DFT results

PBEsol gives Mo_Co^{0} (site 2 of 2) in MoRu4Co3 in Cmm2 (32-atom supercell) (remark: doubtful) a net spin magnetic moment per cell of 2.1 μ_B.
HSE06 gives Zr substituting for Sc in CaScZn4 in F-43m (1 in 4) an energy of substitution of 0.67 eV.
LDA+U gives a (0001)-oriented surface of neptunium(III) bromide (NpBr3) in P63/m (thickness t = 8.7 Å) a net spin moment of 1.00 μB/atom.
LDA+U gives Zr_Mo in wolframite-type magnesium molybdate (dopant: Zr, 25%) a net spin magnetic moment per cell of 1.999 μ_B and a maximum atom-resolved spin moment of 0.519 μ_B.
HSE06 gives MnPbTeO6 in P312 (remark: not the ground state) a net spin moment of 0.33 μB/atom.
HSE06 gives As_Si in FeAl3Si2 in Pbcn (1 of 8 replaced) an electronic DOS in a window of about ±0.4 eV centered on the Fermi energy of 0.179 states/eV per atom.
LDA predicts that V3C in Pmmn has an electronic DOS in a window of about ±0.2 eV centered on the Fermi energy of 0.622 states/eV per atom.
HSEsol gives I_Te in Sr4BiTe3 in Pm-3m (1 of 12 replaced) an electronic DOS in a window of about ±0.4 eV centered on the Fermi energy of 0.403 states/eV per atom.
TASK gives Pb6S4SeTe in Cm a calculated largest energy gap near the Fermi level of 1.735 eV and a calculated electronic gap between occupied and empty levels of 1.735 eV.
PBEsol gives a (11-20)-oriented surface of Ti3WAl2C2 in P3m1 (thickness t = 6.0 Å) a vacuum work function of 3.55 eV.
PBEsol gives V_Zr^{0} in ZrCo4P2 in P42/mnm (28-atom supercell) a mean outward relaxation of the nearest neighbours around the defect of -0.020 Å and a largest displacement of a host atom of 0.187 Å.
PBEsol gives a (11-20)-oriented surface of Co2Cu5 in R-3m (thickness t = 3.7 Å) a surface energy γ of 2.20 J m-2.